Computed values

PBE+D3 run on Li2Ca4AgCd (R-3m, No. 166) finished: density of states within about 0.2 eV of the Fermi level = 0.921 states/eV per atom
AM05 run on orthorhombic NiGe (Pnma, No. 62), -0.75% biaxial strain parallel to (001) finished: density of states within about 0.2 eV of the Fermi level = 0.306 states/eV per atom
DFT-PBE run on ZrSnTe4, sheet finished: density of states within about 0.2 eV of the Fermi level = 0.357 states/eV per atom, mean in-plane Young's modulus of the sheet = 31.07 N/m
DFT-PBE run on VTeSe, isolated sheet, constrained to the NbTeSe lattice finished: density of states within about 0.2 eV of the Fermi level = 0.226 states/eV per atom, spin polarisation near the Fermi level = 82.26 %, largest spin moment on one atom = 1.393 μB
DFT-PBE run on LaCeCu2Sn2 (P-3m1, No. 164), +3% biaxial strain parallel to (11-20) finished: density of states within about 0.2 eV of the Fermi level = 1.651 states/eV per atom, spin polarisation near the Fermi level = 81.43 %, largest spin moment on one atom = 0.707 μB, energy relative to the unstrained cell = 15.41 meV/atom, mean in-plane stress, positive in tension = 3.170 GPa
MS2 run on AlB2-type TiB2 (P6/mmm, No. 191) finished: density of states within about 0.2 eV of the Fermi level = 0.138 states/eV per atom
DFT-r2SCAN run on Ta2PbSiGe4 (P-42m, No. 111), +2% biaxial strain parallel to (001) finished: density of states within about 0.2 eV of the Fermi level = 0.636 states/eV per atom
DFT-PBE run on Cr3PdN (Pm-3m, No. 221) (remark: doubtful) finished: density of states within about 0.2 eV of the Fermi level = 1.353 states/eV per atom
WC run on PtSb (F-43m, No. 216) finished: density of states within about 0.2 eV of the Fermi level = 0.698 states/eV per atom, mean Fermi velocity = 7.941 10⁵ m/s
DFT-PBE run on CoRu3Si4 (Pm, No. 6), +0.75% [100] uniaxial strain finished: density of states within about 0.2 eV of the Fermi level = 0.612 states/eV per atom, spin polarisation near the Fermi level = -2.85 %, largest spin moment on one atom = 0.489 μB, energy relative to the unstrained cell = 0.593 meV/atom, uniaxial stress, positive in tension = 2.045 GPa
DFT-PBEsol run on B1 AlP finished: density of states within about 0.2 eV of the Fermi level = 0.333 states/eV per atom, mean Fermi velocity = 6.648 10⁵ m/s, energy relative to the zinc blende structure = 212.3 meV/atom
DFT-PBE run on WCo3 (Pm-3m, No. 221) finished: density of states within about 0.2 eV of the Fermi level = 0.702 states/eV per atom, mean Fermi velocity = 2.323 10⁵ m/s, spin polarisation near the Fermi level = -12.92 %, largest spin moment on one atom = 0.290 μB